Simulation summary

We ran DFT-r2SCAN on MnRh4Sn6 in I-42m (remark: the magnetic order is undecided) and found that its net spin moment is 0.0 Bohr magnetons per atom.
When Pd3Cu5 in Cmmm is calculated with DFT-r2SCAN, the bulk modulus B0 is 170 GPa.